Within r2SCAN molecular dynamics, the recoil ejection of Mo from the surface of bare Mo(100) surface (25° off-normal (outward) kick at a random open azimuth to the topmost Mo with 9 Mo-Mo bonds to the surface, 8.699 eV, one trajectory, 0.79 nm² cell, 0 K) is found to have a magnetisation integrated within the Mo's atomic spheres at t = 148.22 fs of 4.44 Bohr magnetons, a magnetisation integrated within the Mo's atomic spheres at t = 186.66 fs of 4.50 Bohr magnetons and a magnetisation integrated within the Mo's atomic spheres at t = 235.38 fs of 4.54 Bohr magnetons.